formula, case, functional, longest Co-P bond length in the adsorbate [Å], longest F-P bond length in the adsorbate [Å], Co-H bond length of the adsorbed species [Å]
CoH(PF3)4 adsorbed on the Si-terminated CoSi2(111) surface pre-covered by 4.7 I nm⁻², periodic surface cell of 1.49 square nanometres, rev-vdW-DF2, 2.07, 1.58, 1.50